First-principles data

TaTi3Si4 [Pmmm, #47]
functional: PET-MAD-S 1.6 (machine-learned potential)
bulk modulus: 139 GPa

HfTiO4 (hafnium titanate) [I-4m2, #119], +1% equibiaxial strain in (110)
functional: DFT-LDA
volume: 12.4 Å³ per atom

Cs2Se [P63/mmc]
functional: DFT (PBE)
theoretical smallest direct gap: 1.838 eV

CsInOS [Pmm2], at 3 GPa
functional: MACE-MPA-0 (machine-learned potential)
volume: 26.2 Å³ per atom